We ran PBEsol on rescaled r²SCAN geometries on a single N atom inserted into amorphous Ta36Si14N50 (one simulation box, energy maximum along the lowest-barrier percolating route, surrounded by Ta at 1.89, 1.99 and 2.23 Å, before zero-point correction) (remark: not checked against measurements; the glass itself settled at a site, which makes this unsure; a saddle's energy may be too low, if the glass itself settled; exchange with the host's own atoms wasn't searched, and may be easier; for H in metallic glasses such barriers are mostly above the measured ones; a learned potential made the glass) and found that its activation energy of diffusion is 2.86 eV.
When a single H atom inserted into amorphous Ni50Zr50 (in one cell, at the highest saddle of the easiest endless path, with nearby atoms Ni 1.65, Zr 2.06, Zr 2.08, Zr 2.14 Å away, without zero-point energy) is calculated with r²SCAN (remark: this method missed its lab check on diffusion barriers; the glass itself settled at a site, which makes this unsure; for H in metallic glasses such barriers are mostly above the measured ones; a learned potential made the glass), the activation energy of diffusion is 0.69 eV.
When an extra Cl atom in amorphous Ta2N (in one cell, at the highest saddle of the easiest endless path, with nearby atoms Ta 2.33, Ta 2.45, Ta 2.54, N 2.55, N 2.59, Ta 2.77, Ta 2.79 Å away, without zero-point energy) is calculated with r²SCAN (remark: not checked against measurements; the glass itself settled at a site, which makes this unsure; a saddle's energy may be too low, if the glass itself settled; a most stable site has a host atom moved to another place, and a lower one may have been missed; an unconverged hop may be higher; for H in metallic glasses such barriers are mostly above the measured ones; a learned potential made the glass), the activation energy of diffusion is 3.81 eV.
When an extra O atom in amorphous Ru70Ta30 (in one cell, at the highest saddle of the easiest endless path, with nearby atoms Ru 1.99, Ru 2.03, Ru 2.04, Ta 2.16, Ta 2.65 Å away, without zero-point energy) is calculated with RPBE on rescaled r²SCAN geometries (remark: not checked against measurements; a most stable site has a host atom moved to another place, and a lower one may have been missed; for H in metallic glasses such barriers are mostly above the measured ones; a learned potential made the glass), the activation energy of diffusion is 2.05 eV.
When an extra H atom in amorphous Pd78Cu6Si16 (in one cell, at the highest saddle of the easiest endless path, with nearby atoms Pd 1.70, Pd 1.74, Pd 1.75 Å away, without zero-point energy) is calculated with PBEsol on rescaled r²SCAN geometries (remark: the same calculation in r2SCAN missed its lab check on diffusion barriers; a lowest site has an imaginary mode, so a lower one may exist; for H in metallic glasses such barriers are mostly above the measured ones; a learned potential made the glass), the activation energy of diffusion is 0.29 eV.
When a single Cl atom inserted into amorphous Ti35Si22N43 (mean of the supercells, without zero-point correction) is calculated with RPBE on rescaled r²SCAN geometries (remark: not checked against measurements; a most stable site has a host atom moved to another place, and a lower one may have been missed; the glass itself settled at a site, which makes this unsure; the chain of hops may not join up in DFT; for H in metallic glasses such barriers are mostly above the measured ones; a learned potential made the glass), the activation energy of diffusion is 3.45 eV.
When an extra N atom in amorphous MoN (mean over cells, without zero-point energy) is calculated with RPBE on rescaled r²SCAN geometries (remark: not checked against measurements; the glass itself settled at a saddle, which makes this unsure; a most stable site has a host atom moved to another place, and a lower one may have been missed; one hop may have a higher saddle; the chain of hops may not join up in DFT; leaves out a cell with no converged saddle; exchange with the host's own atoms wasn't searched, and may be easier; for H in metallic glasses such barriers are mostly above the measured ones; a learned potential made the glass), the activation energy of diffusion is 2.30 eV.
We ran r²SCAN on a single Cl atom inserted into amorphous Ti42Si8N50 (in one cell, at the highest saddle of the easiest endless path, with nearby atoms Si 2.08, Ti 2.35, Ti 2.67, Ti 2.73 Å away, without zero-point energy) (remark: not checked against measurements; the glass itself settled at a site, which makes this unsure; a site's energy may be too low, if the glass itself settled; the glass itself settled at a saddle, which makes this unsure; a most stable site has a host atom moved to another place, and a lower one may have been missed; for H in metallic glasses such barriers are mostly above the measured ones; a learned potential made the glass) and found that its activation energy of diffusion is 3.70 eV.